Calculated properties

r2SCAN+rVV10 gives (3-aminopropyl)triethoxysilane adsorbed on hydroxylated monoclinic HfO2(-111), with 2.3 terminal OH and 2.3 bridging OH per nm² (coverage 0.76 per nm², intact) (remark: partly dissociated, with a bond stretched by over 18%; a bond of the surface opens) a total Bader charge summed over the adsorbate atoms, net of nuclear charge of 0.17 e and an adsorbate-induced shift of the vacuum level of -0.82 eV.
HISS predicts that an As atom occupying a N lattice site adjacent to interstitial H in wurtzite GaN (net spin 1 μB at charge 0 and 0 μB at charge -1, in a metastable form at charge 0) (remark: one charge is never the lowest (negative U); such values missed their lab check) has a PL FWHM (0 K, electron capture, initial charge 0) of 0.58 eV and a free-to-bound emission linewidth at 0 K (hole capture in charge state -1) of 0.35 eV.
HSE06 on r2SCAN geometries gives a Zn atom (bonded to 4 O; 3.12 Å from the defect) at an O vacancy (charge 0; the missing O was bonded to 1 Ga and 3 Zn; nearest metals Ga at 1.6 Å, Zn at 1.8 Å, Zn at 1.8 Å, Zn at 3.1 Å and Ga at 3.4 Å) in amorphous InGaZnO4 (cooled at 3 K/ps) (remark: such values missed their lab check; a learned potential made the glass) a C_Q (e²qQ/h) of ⁶⁷Zn of -28.7 MHz.
RPBE//r2SCAN+rVV10 predicts that the etch step CH3Cl(g) → CH3 (on 3 Mo) + Cl (on 3 Mo) (CH3Cl breaking its C-Cl bond) on bare Mo(110) (1.12 nm² cell) (remark: not checked against measurements; its electronic state is in doubt) has an activation energy E_a, referenced to the adsorbed state of 0.16 eV, an apparent activation barrier relative to the separated reactants of 0.15 eV and a barrier height for the reverse reaction of 2.43 eV.
r2SCAN ΔSCF on r2SCAN+rVV10 geometries predicts that a C atom (bonded to 3 H and N; one of 4 alike) of intact adsorbed Zr(NEtMe)4 on clean (0001) face of Al₂O₃ in the alpha phase (coverage 0.73 per nm²) (remark: not checked against measurements) has a C 1s binding energy shift relative to C bonded to 3 H and N in gas-phase TEMAZ of -0.23 eV, an initial-state part of the C 1s shift (relative to C bonded to 3 H and N in gaseous Zr(NEtMe)4) of 0.63 eV and a final-state (screening) part of the C 1s shift (relative to C bonded to 3 H and N in gaseous Zr(NEtMe)4) of -0.86 eV.
PBE0-D3(BJ)//ωB97X-D3(BJ) predicts that gaseous BOF (name: fluorooxoboron) (remark: not checked against measurements; the ion is at best metastable) has an electron affinity (adiabatic) of 0.03 eV and a vertical electron detachment energy of the anion of 1.29 eV.
B2GP-PLYP-D3(BJ)//ωB97X-D3(BJ) gives the gas-phase dissociative ionization e⁻ + InMe3(OMe2) → InMe3 + Me2O⁺ + 2 e⁻ (remark: not checked against measurements) a thermochemical threshold at 0 K of 10.38 eV.
DFT-PBEsol gives the band of the antisymmetric deformation of SiH3 bonded to O (2 modes per cell) at the reacting site after the step O-H* + SiH3(NiPr2) → O-SiH3* + HNiPr2 on hydroxylated (101) face of α-cristobalite SiO₂ with 4.9 OH nm⁻² present as single silanols (1.6 nm² cell) (remark: not checked against measurements; the product may have lower forms) a per-cell infrared absorption intensity for light polarized normal to the surface of 50 km/mol.
transition-state theory on rev-vdW-DF2//r2SCAN+rVV10 predicts that HfI4 adsorbed on a full inhibitor layer of trimethoxy(propyl)silane (bound by Si(nPr)(OMe)3 → SiC5H13O2* + CH2O* + ½ H2; 2.0 per nm²) on bare (110) face of tungsten (1.48 nm² cell) (remark: not checked against measurements; with estimated vibrations) has an Arrhenius activation energy for molecular desorption (250 °C) of 0.54 eV, a log10 of the rate constant for non-dissociative desorption in s⁻¹ at 150 °C of 11.3 and a log10 of the rate constant for non-dissociative desorption in s⁻¹ at 250 °C of 12.5.
DFT (r2SCAN) gives interstitial Ag in 4H-SiC (remark: the spin is unsure; a lower state may be missing) a number of unpaired spins in charge state +2 of 1, a number of unpaired spins in charge state +1 of 0.0 and an on-site magnetic moment of Ag in the +2 charge state, integrated over the PAW sphere of 0.13 μB.
r2SCAN+rVV10 gives the ligand transfer F* + TiCl4 → Cl* + TiFCl3, which hands Cl to a top Al atom (originally bonded to 6 F) on 6-fold site of α-AlF₃(01-12) (1.92 nm² cell) a chlorine-aluminum distance in the transition-state geometry, for the bond that forms of 2.88 Å, a titanium-fluorine distance in the transition-state geometry, for the bond that forms of 1.76 Å, a Ti-Cl separation at the saddle point (bond broken in the reaction) of 3.86 Å, a F-Al separation at the saddle point (bond broken in the reaction) of 2.60 Å and a lower bound on the imaginary frequency of the transition state of 72 cm^-1.
DFT-PBEsol predicts that antisite disorder in NiSi2 (Fm-3m) (long-range order parameter 0.50, where 1 is ordered and 0 random) (remark: a cell changed shape, which a film might not allow; not fully relaxed) has a typical Ni–Ni nearest-neighbor distance of 2.50 Å, a typical distance d(Ni–Si) to the closest Si atom of 2.26 Å and a typical Si–Si nearest-neighbor distance of 2.45 Å.